DFT (PBEsol) gives TiSi2C3 in P3m1 a ΔHf of -0.15 eV atom⁻¹.
DFT (LDA) predicts that PNO in Cc has a volume of 12.0 Å^3/atom.
MACE-MPA-0 (machine-learned potential) gives In3Ga2P2Sb3 in C2 (+0.8% biaxial strain in the (010) plane) a lowest Γ-point phonon frequency excluding acoustic modes (imaginary reported as negative) of 59.71 cm-1.
MS2 gives LiZrIrSn in F-43m a volume of 16.6 Å^3/atom.
PBE0 gives CaBa2Br6 in R-3m a computed minimum direct band gap of 6.037 eV.
PET-OMat-S (machine-learned potential) predicts that YHfPt4Zn2 in P-6m2 has a G_VRH of 46.97 GPa, an aggregate Young's modulus Y (VRH) of 126.6 GPa, an elastic tensor component C11 of 213.5 GPa, an elastic tensor component C12 of 115.6 GPa, an elastic tensor component C13 of 93.82 GPa and an elastic tensor component C33 of 211.5 GPa.
r2SCAN+SOC gives Ga4Al2N4SbP in Cm an electronic density of states near the Fermi level (within about 0.4 eV) of 0.072 states/eV per atom.
SevenNet-0 (machine-learned potential) gives Na2AuCuSe2 in C2/m a ΔHf of -0.59 eV atom⁻¹.